First-principles data

At the MACE-MPA-0+D3(BJ) (machine-learned potential) level, Mg4O8SiSn [F-43m] shows a longitudinal sound speed in the polycrystalline material of 8.176 km s⁻¹, an isotropic aggregate VS of 4.507 km s⁻¹ and a Debye temperature (elastic) of 681.4 K. According to r2SCAN, Al5InSb6 [P31m] has a lowest Γ-point phonon frequency excluding acoustic modes (imaginary reported as negative) of 46.68 1/cm. At the PBEsol level, Co7Rh3 [P3m1] ((0001) plane strained biaxially by -1%) shows an ε⊥ (normal to the (0001) plane) of 0.613 %. According to PBE+D3, ordered Ga0.5Al0.5Sb [P3m1] has an effective mass of electrons of 0.05 m0. At the PBEsol level, CoCuTi6 [P-6m2] shows a calculated band gap of 0.0 eV. At the PET-OMAD-S (machine-learned potential) level, N3V2W [P-62c] (remark: without LO-TO splitting) shows a top zone-centre optical mode of 695 1/cm. At the rigid-ion Morse (force field) level, O4SnTi [Pnc2] (uniaxial strain ∥ [010]: -1.6%) shows an average volume per atom of 11 Å³/atom. According to PBEsol, Al2Nb [I4/mmm] (at a pressure of 6 GPa) has a relative change in volume ΔV/V0 of -4.145 %. According to HSEsol, KCuO [I4/mmm] has a calculated direct band gap of 2.913 eV. At the r2SCANh level, K5LiSe3 [P-62m] (at a pressure of 3 GPa) shows a calculated band gap of 2.4 eV. At the RPBE level, Ba2O6SnTi [Fm-3m] (remark: doubtful: it includes the strain energy of another functional's geometry) shows a ΔHf of -2.4 eV/atom. At the HSE06 level, F2HfN2Sn [P-4m2] shows a calculated direct band gap of 3.008 eV. According to Stillinger-Weber (force field), ordered Cd0.5Zn0.5S [R3m] has an average volume per atom of 22 Å³/atom. At the optB86b-vdW level, B2 PtSc (remark: doubtful) shows a density of states within about 0.2 eV of the Fermi energy of 0.571 states/eV per atom and an average band velocity magnitude at EF of 7.772 10⁵ m/s. According to r2SCAN+D4, CsNSe [Amm2] has an average volume per atom of 28 Å³/atom. According to MACE-MPA-0 (machine-learned potential), GaN3ScY [P3m1] (remark: without LO-TO splitting) has a top zone-centre optical mode of 588 1/cm.